DFT results

According to HSE, Hf₀.₅Zr₀.₅O₂:Te (Pca2₁, Te on 3.12% of cation sites) (unstressed, one Zr₁₆Hf₁₅TeO₆₄ special quasi-random structure, single-domain, long axis labelled 1, positive 3 along the polarization relative to the fluorite parent phase) (remark: not checked against measurements) has a piezoelectric stress constant e33 of -1.17 C m⁻², a piezoelectric stress constant e31 of -1.89 C m⁻², a piezoelectric stress constant e32 of -1.45 C m⁻², a piezoelectric stress constant e15 of -0.32 C m⁻² and a piezoelectric stress constant e24 of 0.57 C m⁻². At the r2SCAN+rVV10 level, polar orthorhombic (Pca21) ZrO₂ with 12.5% Ce on the cation sites, the dopants clustered on neighbouring sites (zero stress, Zr₂₈Ce₄O₆₄ supercell, single domain, axis 1 ∥ long axis, axis 3 ∥ P (fluorite reference)) (remark: not checked against measurements) shows a piezoelectric stress constant e33 of -1.83 C m⁻², a piezoelectric stress constant e31 of -1.47 C m⁻², a piezoelectric stress constant e32 of -1.87 C m⁻², a piezoelectric stress constant e15 of -0.16 C m⁻² and a piezoelectric stress constant e24 of 0.72 C m⁻². At the r²SCAN level, layered hexagonal (held flat) Al0.83Sc0.17N with Y on 12.5% of the cation sites (stress-free, one quasi-random Al34Sc8Y6N48 cell) (remark: the same calculation in HSE06 missed its lab check) shows a calculated VBM–CBM gap (counting any defect levels) of 2.12 eV. At the r²SCAN level, V_O defect in amorphous InGaZnO₄ generated with a cooling rate of 270 K/ps (site-averaged, O coordination: 1 In + 1 Ga + 1 Zn) (remark: a learned potential made the glass; not checked against measurements) shows an energy relative to the mean O site, charge state +2 of 0.02 eV.